When tetragonal Cd1 K2 Si1 Te4 in I-42m, #121 (sheared by +2.4% between the [110] and [001] axes) is calculated with DFT-r2SCAN, the softest optical mode frequency at q = 0 (negative if unstable) is 45.29 cm⁻¹, the mean high-frequency relative permittivity is 6.029 and the long-wavelength index of refraction (isotropic average) is 2.455.
When cubic Ca6 S8 Ti1 in Fm-3m, #225 is calculated with PET-OMat-S (machine-learned potential), the softest optical mode frequency at q = 0 (negative if unstable) is 102.7 cm⁻¹, the mean phonon thermal conductivity κ_ph at a temperature of 300 K is 4.554 W/(m·K) and the isotropic average of the lattice thermal conductivity tensor at 300 K in the absence of isotopic disorder is 4.595 W/(m·K).
When orthorhombic In1 Sn1 Ti1 in Cmcm, #63 is calculated with DFT-r2SCAN, the softest optical mode frequency at q = 0 (negative if unstable) is 63.13 cm⁻¹.
When monoclinic In1 Li5 O4 in C2/m, #12 is calculated with DFT-PBEsol, the softest optical mode frequency at q = 0 (negative if unstable) is 131.5 cm⁻¹, the mean high-frequency relative permittivity is 3.551 and the long-wavelength index of refraction (isotropic average) is 1.885.
When orthorhombic Br1 I1 S2 Y2 in Pmm2, #25 is calculated with HSE06+D3(BJ), the softest optical mode frequency at q = 0 (negative if unstable) is 41.39 cm⁻¹.
We ran DFT-r2SCAN on cubic Ag1 Ca1 H6 Rh1 in F-43m, #216 and found that its softest optical mode frequency at q = 0 (negative if unstable) is 63.74 cm⁻¹, its mean high-frequency relative permittivity is 5.090, its long-wavelength index of refraction (isotropic average) is 2.256 and its birefringence n_∥ − n_⊥ relative to the optic axis is 0.000.
In the lab, unstrained CdS (P63mc) shows an electronic permittivity of 5.24 and a refractive index of 2.44 (single crystal, at 633 nm, light polarisation listed as parallel, [100] acoustic wave). We ran r2SCAN+D3(BJ)-ATM on hexagonal CdS (uniaxially strained by +2% along [0001]) and found that its softest optical mode frequency at q = 0 (negative if unstable) is 41.62 cm⁻¹, its mean high-frequency relative permittivity is 5.410 and its long-wavelength index of refraction (isotropic average) is 2.326.
When rhombohedral Hg7 Se3 Te4 in R3m, #160 is calculated with DFT-r2SCAN, the softest optical mode frequency at q = 0 (negative if unstable) is 12.67 cm⁻¹.